## KPO3 (Pbcm)
r²SCAN+rVV10 results
bulk modulus: 45 GPa

## Ta13Ir12Cu2 (I4/mmm, tetragonal)
r²SCAN results
bulk modulus: 277 GPa

## K3Cu2Cl9 (C2/c, monoclinic)
r²SCAN results
bulk modulus: 15 GPa

## CoZn (P21/m)
r²SCAN results
bulk modulus: 143 GPa

## RbFeSiO4 (P63, hexagonal)
r²SCAN+U results
bulk modulus: 55 GPa

## P2S5 (C2)
r²SCAN+rVV10 results
bulk modulus: 18 GPa

## FeCoSi (F-43m, cubic)
r²SCAN results
bulk modulus: 184 GPa

## SrTh2H6 (P4/nmm)
r²SCAN results
bulk modulus: 66 GPa

## Tc4As3 (Pnma, orthorhombic)
r²SCAN results
bulk modulus: 193 GPa

## FeRuSi (P-62m, hexagonal)
r²SCAN results
bulk modulus: 209 GPa

## Mg2BeSi3N6 (P1, triclinic)
r²SCAN results
bulk modulus: 204 GPa

## TiTcO4 (I41md, tetragonal)
r²SCAN results
bulk modulus: 241 GPa

## CrSbF10 (P21/c, monoclinic)
r²SCAN+U+rVV10 results
bulk modulus: 17 GPa

## Ba4Zn3Fe2Si3O16 (P1)
r²SCAN results
bulk modulus: 75 GPa

## Be5SiB2C (I-4m2, tetragonal)
r²SCAN results
bulk modulus: 175 GPa

## SrCrO2 (Cmcm)
r²SCAN results
bulk modulus: 100 GPa

## Fe3Co2Rh3 (Cmmm, orthorhombic)
r²SCAN results
bulk modulus: 204 GPa

## HfOs3B (Pm-3m, cubic)
GGA-PBEsol results
bulk modulus: 305 GPa

## V5Mn4C2 (I4/mmm, tetragonal)
GGA-PBEsol results
bulk modulus: 267 GPa

## DyFe4Si2 (Pnnm, orthorhombic)
r²SCAN results
bulk modulus: 138 GPa

## Fe2Ni4H (Cmmm, orthorhombic)
r²SCAN results
bulk modulus: 203 GPa

## V7Mn5C4 (P4/mmm)
r²SCAN results
bulk modulus: 160 GPa

## Sn3Te2S10 (C2/m)
r²SCAN+rVV10 results
bulk modulus: 33 GPa

## α-copper(II) diphosphate
r²SCAN+rVV10 results
bulk modulus: 97 GPa

## AuAl (C2/m, monoclinic)
r²SCAN results
bulk modulus: 117 GPa

## cubic potassium metatantalate
GGA-PBEsol results
bulk modulus: 203 GPa
measured: bulk modulus 235 GPa (cubic perovskite, adiabatic)

## BeMnFeO4 (Pnma, orthorhombic)
r²SCAN+U results
bulk modulus: 192 GPa

## LiTiO2 (Imma, orthorhombic)
r²SCAN results
bulk modulus: 175 GPa

## BeW2CN2 (R3m, rhombohedral)
r²SCAN results
bulk modulus: 330 GPa

## BeAlBO4 (Pnma)
r²SCAN results
bulk modulus: 245 GPa

## W2ReBe4B4 (I4/mmm, tetragonal)
r²SCAN results
bulk modulus: 259 GPa

## lithium nickel dioxide (I41/amd, tetragonal)
r²SCAN+U results
bulk modulus: 141 GPa